- CuInTeS [Cc], temperature: 300: Boltzmann equation in the hybrid HSE06 HSE06-BTE ⟨κl⟩ at 300 K 5.52 W m⁻¹ K⁻¹, HSE06 Boltzmann-transport lattice thermal conductivity κl along the poorest-conducting direction at 300 K 4.86 W m⁻¹ K⁻¹, κL anisotropy (max/min) at 300 K from the HSE06 phonon BTE 1.30, HSE06 average phonon linewidth-to-frequency ratio at 300 K 2.4 %, wave-like tunneling fraction of κL at 300 K from the Boltzmann transport equation with HSE06 1.40 %
- Th-Ir-Sn compound Th6IrSn2 [P-62m]: Meep, on r²SCAN wire-grid polarizer extinction ratio at 365 nm 26.4 dB, TM transmittance of the wire-grid polarizer at 365 nm 67 %
- Pr2TiO5 (praseodymium titanium oxide) [Pnma], (110) slab: DFT (r2SCAN) surface energy γ 0.9 J/m²
- anti-Ruddlesden–Popper Ca4As2O [I4/mmm]: r²SCANh static dielectric constant κ 22